First-principles data

DFT-r2SCAN predicts that a Zn atom (bonded to 4 O; 2.35 Å from the defect) (the higher in shift of 2 such) at interstitial H (charge -1; as a hydroxyl; nearest metals Zn at 2.3 Å, Zn at 2.3 Å, Zn at 2.6 Å, In at 2.6 Å and In at 2.6 Å) in amorphous ternary oxide containing indium and zinc in a mole ratio of 1 to 5 (remark: not checked against measurements; a learned potential made the glass; metals trap two of the electrons, and in HSE06 such forms are almost never as stable as charge +1; without the cell's charged background, about 0.2 eV higher per unit of positive charge; with the core hole its sign may differ) has an initial-state Zn 1s binding energy relative to the average for zinc in the defect-free film of 0.15 eV and a Zn 1s binding energy shift in the initial-state approximation, relative to the same atom without the defect of 0.06 eV.
DFT-r2SCAN predicts that a Zn atom (with a share of the trapped electrons; neighbours O at 2.02, 2.03 and 2.11 Å; nearest metal Zn at 2.51 Å; 1.54 Å from the defect) at an O vacancy (charge 0; the missing O was bonded to 1 Ga and 3 Zn; nearest metals Zn at 1.5 Å, Zn at 1.6 Å, Zn at 1.6 Å, Ga at 2.6 Å and Zn at 3.2 Å) in amorphous ternary oxide containing gallium and zinc in a mole ratio of 1 to 5 (remark: not checked against measurements; a learned potential made the glass; with the core hole its sign may differ) has an initial-state Zn 1s binding energy relative to the average for zinc in the defect-free film of 0.78 eV and a Zn 1s binding energy shift in the initial-state approximation, relative to the same atom without the defect of 0.76 eV.
DFT-r2SCAN gives a Zn atom (bonded to 4 O; 3.41 Å from the defect) at interstitial H (charge -1; as H on metal; nearest metals Zn at 1.7 Å, In at 2.0 Å, Zn at 2.7 Å, In at 2.8 Å and Zn at 2.9 Å) in amorphous ternary oxide containing indium and zinc in a mole ratio of 1 to 2 (remark: not checked against measurements; a learned potential made the glass; usually not the lowest form at this charge; includes a lasting rearrangement of the glass; without the cell's charged background, about 0.2 eV higher per unit of positive charge; with the core hole its sign may differ) an initial-state Zn 1s binding energy relative to the average for zinc in the defect-free film of -0.28 eV and a Zn 1s binding energy shift in the initial-state approximation, relative to the same atom without the defect of -0.19 eV.
DFT-r2SCAN gives a Zn atom (neighbours O at 1.91, 1.92, 2.11 and 2.11 Å; nearest metal Ga at 2.77 Å) in amorphous ternary oxide containing gallium and zinc in a mole ratio of 1 to 1 (defect-free, melt-quenched sample 4) (remark: not checked against measurements; a learned potential made the glass) an initial-state Zn 1s binding energy relative to the average for zinc in the defect-free film of 1.06 eV.